Calculated properties

crystal & symmetry & case & expt. & method & result \\
\hline
Ga2SiSe & I-42d & -0.5% biaxial strain in the (100) plane & - & HSE & theoretical lowest direct bandgap 1.864 eV \\
tetragonal rutile stannic oxide & - & -3% uniaxial deformation along [001] & unstrained SnO2 (P42/mnm): band gap 3.5 eV (approximate) & GGA-PBEsol & theoretical lowest direct bandgap 1.122 eV \\
KVBr6 & C2/m & - & - & N12 & theoretical lowest direct bandgap 0.444 eV \\
ordered AgTe₀.₂₅S₁.₇₅ & P1 & (001) in-plane biaxial strain of +3.6% & - & r²SCAN+SOC & theoretical lowest direct bandgap 1.587 eV \\
GaIn₃Sc₃N₇ & R3m & (0001) in-plane biaxial strain of +0.5% & - & HSE03 & theoretical lowest direct bandgap 1.850 eV \\
Sn4SSe7 & P3m1 & - & - & HSE06+D3(BJ) & theoretical lowest direct bandgap 1.640 eV \\
ZnMg₃Cd₂S₆ & P1 & - & - & r²SCAN & theoretical lowest direct bandgap 2.785 eV \\
Cs2Rb2NaAg3S4 & Fmm2 & on the lattice of Cs2Rb2K3NaS4 & - & r²SCAN+D3(BJ)-ATM & theoretical lowest direct bandgap 1.308 eV \\
Zn₆S₂TeSe₃ & P1 & -0.75% uniaxial deformation along [001] & - & HSE & theoretical lowest direct bandgap 2.469 eV \\
thallium bismuth selenide (TlBiSe₂) & R3m & - & - & HSE & theoretical lowest direct bandgap 0.848 eV \\
PtSn₃S₄Se₄ & P3m1 & - & - & HSE06+D3(BJ) & theoretical lowest direct bandgap 1.751 eV \\
AgLiS & F4̄3m & - & - & HSE & theoretical lowest direct bandgap 1.591 eV; directionally averaged hole effective mass (harmonic mean) 0.416 m0; Hill-averaged shear modulus GH 20.33 GPa; Hill Young's modulus EH 54.19 GPa; elastic modulus C11 82.13 GPa; elastic modulus C12 39.79 GPa \\
NaCl-type calcium telluride & - & - & - & PBE0 & theoretical lowest direct bandgap 4.337 eV \\
YScN₂ & P3̄m1 & - & - & evGW@r²SCAN & theoretical lowest direct bandgap 1.439 eV \\
BiCaSe₃ & C2/m & - & - & HISS+SOC & theoretical lowest direct bandgap 1.338 eV \\
BiBr3 & C2/m & +0.5% biaxial strain in the (001) plane & - & HSE & theoretical lowest direct bandgap 3.477 eV \\